DFT results

Task: estimate the PBE result for a (100)-oriented surface of GeMoSi (Pnma) (6.2 Å film).
Answer: density of states within about 0.2 eV of the Fermi level 0.577 states/eV per atom

Task: estimate the PBE+D3(BJ) result for HfTe4V (P2/m).
Answer: density of states within about 0.2 eV of the Fermi level 0.490 states/eV per atom, spin polarisation near the Fermi level 56.31 % and largest spin moment on one atom 1.436 μB

Q: What does r2SCAN give for B2 HfRu (Pm-3m)?
A: The density of states within about 0.2 eV of the Fermi level is 0.190 states/eV per atom and the mean Fermi velocity is 7.986 10⁵ m/s.

Q: What does PBE give for a film, in (010) orientation, of Ni2V (about 7 Å thick, with Mo for the outermost V)?
A: The density of states within about 0.2 eV of the Fermi level is 1.370 states/eV per atom.

Q: What does PBEsol give for a (110)-oriented surface of osbornite (titanium nitride) (10.4 Å film)?
A: The density of states within about 0.2 eV of the Fermi level is 0.452 states/eV per atom.

Task: estimate the PBE result for fcc copper.
Answer: density of states within about 0.2 eV of the Fermi level 0.306 states/eV per atom and mean Fermi velocity 10.88 10⁵ m/s

Q: What does r2SCAN give for the (110) surface of ZrTiSi4 (F222) (6.4 Å film)?
A: The density of states within about 0.2 eV of the Fermi level is 0.476 states/eV per atom.

Task: estimate the LDA result for the (010) surface of PtNiGeSi (P21/m) (7.1 Å film).
Answer: density of states within about 0.2 eV of the Fermi level 0.522 states/eV per atom

Task: estimate the vdW-DF-C09 result for PtTe (R-3m).
Answer: density of states within about 0.2 eV of the Fermi level 0.477 states/eV per atom and mean Fermi velocity 7.675 10⁵ m/s

Q: What does LDA give for a film, in (0001) orientation, of Co2Fe3 (about 8 Å thick ({111} on the underlying cubic axes), with Ni for the outermost Co)?
A: The density of states within about 0.2 eV of the Fermi level is 0.989 states/eV per atom, the spin polarisation near the Fermi level is -65.73 % and the largest spin moment on one atom is 2.697 μB.

Task: estimate the PBEsol result for Ni3Pd2 (Immm).
Answer: density of states within about 0.2 eV of the Fermi level 1.594 states/eV per atom, spin polarisation near the Fermi level -78.15 % and largest spin moment on one atom 0.793 μB

Q: What does PBE give for a film, in (001) orientation, of Co2CuNi2 (about 12 Å thick (on the ordered crystal's own axes))?
A: The density of states within about 0.2 eV of the Fermi level is 1.126 states/eV per atom, the spin polarisation near the Fermi level is -73.97 % and the largest spin moment on one atom is 1.850 μB.

Task: estimate the PBE result for a (10-10)-oriented surface of CdNiSn2 (P-3m1) (14.6 Å film).
Answer: density of states within about 0.2 eV of the Fermi level 0.464 states/eV per atom

Task: estimate the PBEsol result for a (100)-oriented surface of NbS4V (Cmmm) (12.3 Å film).
Answer: density of states within about 0.2 eV of the Fermi level 0.700 states/eV per atom

Q: What does optB88-vdW give for a (010)-oriented surface of Si4TiV (Amm2) (5.2 Å film)?
A: The density of states within about 0.2 eV of the Fermi level is 0.747 states/eV per atom.

Task: estimate the PBE result for a (001)-oriented surface of CrB-type tantalum monoboride (4.7 Å film).
Answer: density of states within about 0.2 eV of the Fermi level 0.374 states/eV per atom

Q: What does LDA give for AgRu (P-6m2)?
A: The density of states within about 0.2 eV of the Fermi level is 1.374 states/eV per atom and the mean Fermi velocity is 3.455 10⁵ m/s.

Task: estimate the LDA result for cobalt distannide (I4/mcm).
Answer: density of states within about 0.2 eV of the Fermi level 0.487 states/eV per atom

Q: What does vdW-DF-cx give for a film, in (10-10) orientation, of palladium ditelluride (about 10 Å thick) (remark: doubtful)?
A: The density of states within about 0.2 eV of the Fermi level is 0.289 states/eV per atom.

Task: estimate the PBEsol result for a (100)-oriented surface of NiSnTe4Tl2 (I-42m) (8.4 Å film).
Answer: density of states within about 0.2 eV of the Fermi level 0.771 states/eV per atom and largest spin moment on one atom 0.809 μB

Q: What does PBEsol give for a (010)-oriented surface of CoSi4Ti (Amm2) (3.5 Å film)?
A: The density of states within about 0.2 eV of the Fermi level is 0.801 states/eV per atom.

Q: What does PBE give for a (101)-oriented surface of epsilon-titanium hydride (I4/mmm) (7.6 Å film)?
A: The density of states within about 0.2 eV of the Fermi level is 0.514 states/eV per atom.

Task: estimate the BLYP result for a (100)-oriented surface of GeSiTi2 (Pmn2_1) (9.2 Å film).
Answer: density of states within about 0.2 eV of the Fermi level 0.583 states/eV per atom

Q: What does PBE give for LaNiSi (I41md)?
A: The density of states within about 0.2 eV of the Fermi level is 0.746 states/eV per atom.